CoPtZn2 [P4/mmm], neutral Co vacancy, 32-atom cell; GGA-PBEsol; density of states within about 0.4 eV of the Fermi level: 0.740 states/eV per atom; spin polarisation near the Fermi level: -56.38 %; net spin moment of the cell: 5.71 μB; largest spin moment on one atom: 1.300 μB
intermetallic PtCuAl6 [P4/mmm, #123], Vac_Cu^{0} center, 32-atom cell; DFT-LDA; density of states within about 0.4 eV of the Fermi level: 0.372 states/eV per atom
plutonium selenide (PuSe) [Fm-3m, #225], W_Pu center, 1 in 16; DFT-LDA; density of states within about 0.4 eV of the Fermi level: 2.893 states/eV per atom; spin polarisation near the Fermi level: 87.53 %; net spin moment of the cell: 82.92 μB; largest spin moment on one atom: 5.014 μB
D022 Al3V, Be_Al center (site 2 of 2), 1 in 27; GGA-PBEsol; density of states within about 0.4 eV of the Fermi level: 0.322 states/eV per atom
Mg3OSi [Imma, #74]; r2SCAN meta-GGA; density of states within about 0.4 eV of the Fermi level: 0.059 states/eV per atom
gamma-TiAl [P4/mmm], Pb substituting for Al, 1 in 16; TM; density of states within about 0.4 eV of the Fermi level: 0.842 states/eV per atom
NaCl-type ScSe, Al_Sc center, 1 in 16; GGA-PBEsol; density of states within about 0.4 eV of the Fermi level: 0.542 states/eV per atom
FeAlGe [P42/mmc], Ga substituting for Al, 12.5% Ga; TM; density of states within about 0.4 eV of the Fermi level: 0.666 states/eV per atom
ordered FeSi0.25Ge0.75 [Im-3m, #229]; rMS-RPBEl; density of states within about 0.4 eV of the Fermi level: 0.327 states/eV per atom; energy of mixing from FeSi and FeGe in the Pm-3m structure: 28.69 meV/atom
intermetallic TiMo5Al2 [P-4m2, #115]; HSEsol; density of states within about 0.4 eV of the Fermi level: 0.420 states/eV per atom
intermetallic Sc4ZrCu [P4/mmm, #123]; vdW-DF3-opt1; density of states within about 0.4 eV of the Fermi level: 1.335 states/eV per atom
intermetallic Pt6Ni5Al [C2/m, #12], Ir_Pt center (next to 1 Al, 7 Ni and 4 Pt), 16.7% Ir; OFR2; density of states within about 0.4 eV of the Fermi level: 1.240 states/eV per atom; spin polarisation near the Fermi level: -26.84 %; net spin moment of the cell: 4.352 μB; largest spin moment on one atom: 0.759 μB
ordered Sr0.5Ca0.5Ag [P4/mmm, #123], Y_Sr center, 1 in 8; r2SCAN meta-GGA; density of states within about 0.4 eV of the Fermi level: 0.655 states/eV per atom
Pt9AlSn2 [P4/mmm]; HSE06 hybrid DFT; density of states within about 0.4 eV of the Fermi level: 0.319 states/eV per atom
CSi5 [P2/m, #10], As_C center, 1 in 4; GFN1-xTB (tight binding); density of states within about 0.4 eV of the Fermi level: 0.158 states/eV per atom
intermetallic VRh2Ga [P4/mmm, #123], Ru_Rh center, 1 in 16; r2SCAN+SOC (remark: doubtful: the cells may differ in a second way, such as a distortion that only some of them made, so their differences needn't come from the stated change); density of states within about 0.4 eV of the Fermi level: 0.621 states/eV per atom
Hf2NbSe3Te3 [P1, #1]; BEEF-vdW; density of states within about 0.4 eV of the Fermi level: 0.453 states/eV per atom
B2Fe6Si [Immm, #71]; HSEsol; density of states within about 0.4 eV of the Fermi level: 0.310 states/eV per atom; spin polarisation near the Fermi level: -31.82 %; largest spin moment on one atom: 2.905 μB
ordered Ge0.5Si3.5C [Cm, #8]; vdW-DF-cx; density of states within about 0.4 eV of the Fermi level: 0.093 states/eV per atom
intermetallic Y2IrPt3Al4 [P-4m2, #115], In_Al center (site 1 of 3), 1 in 16; BEEF-vdW; density of states within about 0.4 eV of the Fermi level: 0.545 states/eV per atom
ordered Sn0.4Si0.1Ge0.5 [Cm, #8], Bi_Sn center (site 2 of 4), 1 in 12; optB88-vdW; density of states within about 0.4 eV of the Fermi level: 0.156 states/eV per atom
tantalum niobium molybdenum sulfide (TaNb2MoS8) [P-6m2, #187], Sc_Ta center, 1 in 4; HSE06+D3(BJ); density of states within about 0.4 eV of the Fermi level: 0.166 states/eV per atom; spin polarisation near the Fermi level: -52.55 %; largest spin moment on one atom: 0.630 μB
MoWPd2Pt2 [Pmm2]; rSCAN; density of states within about 0.4 eV of the Fermi level: 0.569 states/eV per atom
intermetallic ZrRuCoGa [F-43m, #216]; HSE06 hybrid DFT; density of states within about 0.4 eV of the Fermi level: 0.065 states/eV per atom